harmonic transition-state theory on RPBE//rev-vdW-DF2 predicts that the reaction Ru(cymene)(chd)* → Ru(cymene)* + chd* on Ru(10-11) (chd: 1,3-cyclohexadiene, cymene: p-cymene) (remark: the path may rise further; only an estimate, as no saddle converged; the reactant is unbound in this method, so this means little) has a log10 of the forward rate constant in s⁻¹ (200 °C) of 2.2, a log10 of the forward rate constant in s⁻¹ (300 °C) of 4.1 and a log10 of the forward rate constant in s⁻¹ (400 °C) of 5.4.
harmonic transition-state theory on r2SCAN+rVV10//rev-vdW-DF2 gives CH$_3$CHCH(a) → CH$_3$CCH(a) + H(a) on the Ir(100) facet (remark: the same calculation in rev-vdW-DF2 missed its lab check on barriers) a log10 of the forward rate constant in s⁻¹ (200 °C) of 13.0, a log10 of the forward rate constant in s⁻¹ (300 °C) of 13.1, a log10 of the forward rate constant in s⁻¹ (400 °C) of 13.1 and a log10 of the backward rate constant in s⁻¹ (300 °C, per site at unit coverages) of 3.3.
harmonic transition-state theory on rev-vdW-DF2 gives the reaction Rh(cyclo[C(CHCH3)CHCHCHCH])* → Rh* + cyclo[C(CHCH3)CHCHCHCH]* on Rh(100) (remark: this method missed its lab check on barriers; an adsorbate's ring lies on the surface, and has nearly left its metal; DFT didn't follow the whole path) a log10 of the forward rate constant in s⁻¹ (200 °C) of 6.6, a log10 of the forward rate constant in s⁻¹ (300 °C) of 7.6 and a log10 of the forward rate constant in s⁻¹ (400 °C) of 8.4.
harmonic transition-state theory on rev-vdW-DF2 predicts that the elementary step HI_ad → H_ad + I_ad on the Mo(110) surface in the presence of 12.5 coadsorbed CO per nm² (1.12 nm² surface supercell) (remark: this method missed its lab check on clean surfaces' barriers; the saddle is mainly another motion than the bond's breaking) has a log10 of the forward rate constant in s⁻¹ (200 °C) of 4.1, a log10 of the forward rate constant in s⁻¹ (300 °C) of 5.4, a log10 of the forward rate constant in s⁻¹ (400 °C) of 6.2, a log10 of the backward rate constant in s⁻¹ (300 °C, per site at unit coverages) of -3.1 and a log10 of the reaction probability per collision from the gas (300 °C, if the layer doesn't block it) of -7.3.